Simulation summary

formula; space group; system; method; remark; result; experiment
ScNbVMo; Pm; -; r2SCAN+rVV10; -; "N(E) within ~0.2 eV of EF 1.143 states/eV per atom; average Fermi velocity 2.945 10⁵ m/s"; -
Ta2Si; I4/mcm; -; GGA-PBEsol; -; volume per atom 15.9 A^3/atom; -
BaSr2Nb3O9; P4/mmm; under biaxial strain of -1.5% in the (001) plane; GGA-PBEsol; doubtful; "N(E) within ~0.4 eV of EF 0.229 states/eV per atom; strain energy 7.781 meV atom⁻¹"; -
SiGe5; I-4m2; at a pressure of 1.5 GPa; PET-OMAD-S (machine-learned potential); -; volume per atom 21.8 A^3/atom; -
YP; Fm-3m; -; GGA-PBEsol; -; "Poisson's ratio (Voigt–Reuss–Hill average) 0.225; aggregate compressional wave velocity VP 6.198 km/s; polycrystalline shear wave velocity 3.693 km/s; ΘD (elastic) 434.5 K"; -
hexagonal WC; P-6m2; -; WC+SOC; -; "N(E) within ~0.2 eV of EF 0.153 states/eV per atom; average Fermi velocity 4.941 10⁵ m/s"; -
HfZrS2Se2; Pm; -; HSE06@PBE; -; calculated minimum vertical band gap 1.458 eV; -
CsCl-type TiAu; -; -; GGA-PBE; -; magnetic moment 0.46 μB/atom; -
Ag2SeS; R-3m; -; GGA-PBEsol; -; volume per atom 18.5 A^3/atom; -
FeCoNi; Amm2; under biaxial strain of +3% in the (001) plane; GGA-PBEsol; -; "N(E) within ~0.2 eV of EF 0.967 states/eV per atom; spin polarization around the Fermi energy -65.28 %; highest spin moment of any atom 2.500 μ_B; avg. in-plane stress (+ = tension) 8.814 GPa"; -
W3MoS8; Imm2; under biaxial strain of +2% in the (010) plane; r²SCAN; -; average electron effective mass 0.53 mₑ; -
CuGaSi2O6; C2/c; -; MACE-MPA-0 (machine-learned potential); -; lowest optical-branch frequency at the BZ center (negative for an imaginary mode) 36.15 cm-1; -
Ti2W5; Fmmm; -; PET-OMAD-S (machine-learned potential); without LO-TO splitting; highest phonon wavenumber at q = 0 (without LO–TO splitting) 243 cm-1; -
Zr2Nb2CN3; I4/mmm; at a pressure of 10 GPa; LDA; -; N(E) within ~0.2 eV of EF 0.362 states/eV per atom; -
Mo3WTe8; Imm2; +2% (010) biaxial strain, out-of-plane dimension fixed; rev-vdW-DF2; -; calculated minimum vertical band gap 0.844 eV; -
HfZr4N5; I4/m; -; MACE-MPA-0 (machine-learned potential); -; volume per atom 12.1 A^3/atom; -
InPbSi; P63/mmc; constrained to the LiPbSi lattice; GGA-PBE; -; calculated band gap 0.00 eV; -
W2SSe3; -; nanosheet, uniaxial strain εyy = +3%, y in-plane and ⊥ shortest lattice vector; GGA-PBEsol; doubtful; EA 3.69 eV; -
ScTaB4; Pmmm; under biaxial strain of -1.5% in the (001) plane; revPBE; -; calculated band gap 0.00 eV; -
NaVO2S; P4/mmm; -; GGA-PBEsol; -; volume per atom 13.0 A^3/atom; -
ZrSiC2; R3m; +2.4% biaxial strain in the (0001) plane; GGA-PBEsol; -; volume per atom 13.6 A^3/atom; -
ZrMoSe2Te2; P3m1; constrained to the WMoSe2Te2 lattice; PBE+D3(BJ); -; N(E) within ~0.2 eV of EF 0.574 states/eV per atom; -
Pr2O3; P-3m1; uniaxially strained by -1% along [0001]; MS2; -; magnetic moment 0.80 μB/atom; -
Na6CdBr8; Fm-3m; -; HSE; -; calculated band gap 4.68 eV; -
Pb3Sn2S5; C2/m; -; PET-MAD-S 1.6 (machine-learned potential); -; volume per atom 26.0 A^3/atom; -
InAl3P4; P3m1; +2% biaxial strain in the (11-20) plane; CHGNet 0.3.0 (machine-learned potential); -; volume per atom 22.1 A^3/atom; -
β-SnSe; Cmcm; -; LAK; -; direction-averaged hole mass mh (harmonic mean) 0.121 mₑ; SnSe (orthorhombic, distorted NaCl, Pnma): hole mass = 0.15 m_e
pyrolusite (MnO2); -; -; GGA-PBEsol; -; "lattice constant a 4.376 Å; unit-cell parameter c 2.832 Å; volumetric mass density 5.323 g cm⁻³; average nearest-neighbor distance ⟨dNN⟩ 1.867 Å; minimum first-shell distance around O 1.867 Å; maximum first-shell O–neighbour separation r_max 1.878 Å"; a = 4.398 Å (rutile (β), 298 K), density = 5.026 g/cm³ (pyrolusite, given as specific gravity)
HfZr3WC5; R3m; +3% uniaxial strain along [11-20], other dimensions held; GGA-PBEsol; -; "N(E) within ~0.2 eV of EF 0.233 states/eV per atom; strain energy 16.05 meV atom⁻¹; uniaxial stress σ (positive in tension) 13.91 GPa"; -
LiHfZr2; Pmm2; at a pressure of 1.5 GPa; GGA-PBEsol; -; N(E) within ~0.2 eV of EF 1.188 states/eV per atom; -
Pb2BiTaO6; Fm-3m; -; GGA-PBE; -; direction-averaged hole mass mh (harmonic mean) 0.319 mₑ; -
ScGeBi3Se7; P3m1; +1.8% shear, axes [0001] and [11-20]; rev-vdW-DF2; -; "strain energy 0.470 meV atom⁻¹; shearing stress 0.330 GPa"; -